Simulation summary

compound; symmetry; system; functional; remark; result
H3O⁺-assisted Si–O scission of Si(NH2)2(OH)-OSiH3 (SiON cluster model) by HF in water; -; 3 further explicit waters, etchant at 1 mol/L, its parts already together, associative path; ωB97M-V/SMD//B3LYP-D4; "this method missed its lab check; probably overstates the barrier, as another protonated group would leave first"; "gas-phase electronic energy component of the Gibbs free energy of activation at 25 °C 21.6 kJ mol⁻¹; implicit solvation contribution to the free energy barrier at 25 °C 11.9 kJ mol⁻¹; contribution of the zero-point energy change to the free energy of activation at 25 °C -1.4 kJ mol⁻¹; thermal contribution to the activation enthalpy (excluding zero-point energy) at 25 °C -1.5 kJ mol⁻¹; ΔG‡ − ΔH‡ at 25 °C (entropic term, −TΔS‡) 4.0 kJ mol⁻¹"
NbBr⁻ formation by electron attachment to gas-phase NbBr2 with loss of a neutral bromine atom; -; -; ωB97M-V//ωB97X-D3(BJ); "not checked against measurements; a ground state's spin is unsure"; reaction threshold energy from thermochemistry at 0 K 3.12 eV
the 180° domain wall on (11-20) in wurtzite SiC; -; the armchair inversion boundary, at +2% biaxial strain across the polar axis; PBEsol; not checked against measurements; "wall energy 487.1 mJ/m²; ΔE‡ for a one-step displacement of the whole domain wall, per wall area 495.4 mJ/m²; ΔP between the adjacent domains 365.3 μC/cm2"
an adlayer of atomic P on Mo/N-terminated β-Mo2N(001); -; 1.08 nm² cell; rev-vdW-DF2; not checked against measurements; "mean energy of formation per adsorbate from PH3(g) and H2(g) at 0.9 per nm² -2.51 eV; mean energy of formation per adsorbate from PH3(g) and H2(g) at 3.7 per nm² -2.29 eV; mean energy of formation per adsorbate from PH3(g) and H2(g) at 5.6 per nm² -2.04 eV; mean energy of formation per adsorbate from PH3(g) and H2(g) at 9.3 per nm² -1.35 eV; mean energy of formation per adsorbate from PH3(g) and H2(g) at 13.0 per nm² -0.98 eV; mean energy of formation per adsorbate from PH3(g) and H2(g) at 16.7 per nm² -0.75 eV"
Si0.5Ge0.5(100)-2×1 with one F saturating the dangling bond of each dimer atom; -; etch step (*Ge)(*GeF)(*Si)SiF + HF(g) → (*Ge)(*GeF)SiF2 + *SiH (HF breaking the Si-Si back bond), at the Si that starts bonded to F at 1.59, Si at 2.35, Ge at 2.39 and Ge at 2.47 Å, whose 2.35 Å bond breaks, 1.22 nm² cell; r2SCAN+rVV10; "its k-points omit Γ, so the gap may be too wide; one random arrangement of the alloy"; "pre-reaction highest occupied energy level of the slab with respect to vacuum -7.05 eV; pre-reaction lowest unoccupied energy level of the slab with respect to vacuum -5.64 eV"
B4 ZnO; -; Rh at the Zn position; DD-RSH-CAM; a charge may not be stable; emission linewidth at 300 K for electron capture by the +1 charge state 0.60 eV
α-PbO2-type TiO2 with 1 Al for Ti and 1 P for Ti in 16 formula units; -; lowest arrangement found, stress-free, space group P1; HSE06 on r2SCAN+rVV10 geometries; "not checked against measurements; the α-PbO2-type cell's phonons weren't tested"; computed energy band gap 4.09 eV
gaseous Hf(NH2)3; -; name: triamidohafnium; binary-encounter-Bethe (BEB) theory on Hartree-Fock orbitals with an ωB97M-V threshold; "not checked against measurements; Hartree-Fock's electronic state may differ from DFT's"; "total electron ionization cross section at 50 eV 12.3 Å²; total electron ionization cross section at 70 eV 12.8 Å²; total electron ionization cross section at 100 eV 12.4 Å²; total electron ionization cross section at 200 eV 9.86 Å²; total electron ionization cross section at 500 eV 5.81 Å²; total electron ionization cross section at 1000 eV 3.52 Å²"
substrate-free ZrO2 film 6 cation layers thick, cut parallel to the (001) plane of the monoclinic P21/c crystal; -; with 1 HCl taken up on each face per 27 Å² cell; LDA on r2SCAN+rVV10 geometries; "not checked against measurements; sensitive to the arrangement of H"; unsigned vacuum potential jump ΔV_vac between opposite faces 0.03 eV
beta-Si3N4; #176; Fe at the Si position, charge -1, spin 5/2, about Cs symmetry, nucleus: N with 2 Si at 1.68 Å and 1 Fe at 1.89 Å, 1.89 Å from the atom with the most spin, mean of 2 alike; PBEsol on HSE06 geometries; -; "isotropic ¹⁴N hfcc 3.04 MHz; ¹⁴N dipolar HFCC A_dip (A∥ = A_iso + 2A_dip) -0.84 MHz; quadrupolar coupling constant CQ for nitrogen-14 -1.03 MHz; spin-up minus spin-down electron count in the atom's Voronoi cell 0.205 electrons"
a-SiO2 (4.1 OH/nm²); -; "reaction [CHO2]* + Ru(tmm)(CO)3 → [CHO2]Ru(tmm)(CO)2* + CO (Ru(tmm)(CO)3 = tricarbonyl(trimethylenemethane)ruthenium) at a full inhibitor layer of HCOOH (bound by HCOOH + OH* → CHO2* + H2O; 4.1 per nm²), 1.45 nm² cell"; ωB97M-V//r2SCAN+rVV10; "not checked against measurements; one patch of a glass that a learned potential made; the separated products may be too high; the slab has a lower form"; ΔE_rxn (separated reactants → separated products) 0.96 eV
adsorbed Y atom (Y_ad) on free-standing monolayer 1T-SnS2; -; -; r2SCAN+rVV10; such values missed their lab check; "trap level Et − Ev (2+/+) -0.09 eV; trap depth Ec − Et (2+/+) 2.04 eV; vacuum-referenced (+2/+1) charge transition level -7.20 eV"
dissociative electron attachment to gas-phase SnF(OH)2 forming OH⁻ and SnF(OH); -; -; ωB97M-V//ωB97X-D3(BJ); not checked against measurements; reaction threshold energy from thermochemistry at 0 K -0.06 eV
the gas-phase dissociative ionization e⁻ + GaH2(SMe) → GaH2 + SMe⁺ + 2 e⁻; -; -; CCSD(T)//ωB97X-D3(BJ); not checked against measurements; reaction threshold energy from thermochemistry at 0 K 12.80 eV
monoclinic HfO2; P21/c; interstitial W, charge +1, spin 1/2, about C1 symmetry; HSE06; -; "integrated spin density summed over all Hf sites 0.07 electrons; integrated spin density summed over all O sites 0.23 electrons; integrated spin density summed over all W sites 0.69 electrons"
Y–Sc co-doped polar o-phase Hf0.5Zr0.5O2 (Pca2_1) with Y on 6.25% and Sc on 6.25% of cation sites, compensated by vacancies on 3.12% of O sites; -; stress-free, one quasi-random Hf14Zr14Y2Sc2O62 cell, single domain, axis 1 the long one and 3 along the polarization as counted from fluorite; r²SCAN; "not checked against measurements; the polar phase is strongly distorted"; "elastic modulus C44 62 GPa; elastic modulus C55 39 GPa; elastic modulus C66 75 GPa"